Within one-shot HSE06 on r2SCAN+rVV10 orbitals and geometries, an unsupported 6-cation-layer ZrO2 (010) slab cleaved from the monoclinic P21/c phase (H2O adsorbed on both faces, 1 per 27 Å² on each) (remark: not checked against measurements; sensitive to the arrangement of H; the k-mesh can miss a band edge) is found to have an ionization potential (IP) at the face with the higher vacuum level of 7.89 eV, a depth of the valence band maximum below the lower of the two surface vacuum levels of 7.62 eV, an electron affinity of the surface with the higher vacuum level of 2.35 eV, an electron affinity relative to the lower of the film's two vacuum levels of 2.09 eV and a calculated band gap (counting any surface states) of 5.54 eV. a free-standing (100) film of 7 cation layers cut from monoclinic (P21/c) HfO2 (bare) was studied in HSE06 on r2SCAN+rVV10 geometries (remark: this method missed its lab check; the k-mesh can miss a band edge), where its bulk-based ionization potential (IP) of the surface with higher E_vac equals 8.66 eV and its ionisation energy from the bulk band edge (face with the lower vacuum level) equals 8.41 eV. Within r2SCAN+rVV10, a free-standing (111) film of 5 cation layers cut from non-polar orthorhombic (Pbcn) Hf0.5Zr0.5O2 (indexed on a 4.9 × 5.7 × 5.2 Å cell, Hf and Zr in alternate planes, with 2 H2O taken up on each face per 48 Å² cell) (remark: the same calculation in HSE06 missed its lab check; sensitive to the arrangement of H; the k-mesh can miss a band edge) is found to have a bulk-based ionization potential (IP) of the surface with higher E_vac of 7.81 eV and an ionisation energy from the bulk band edge (face with the lower vacuum level) of 7.64 eV.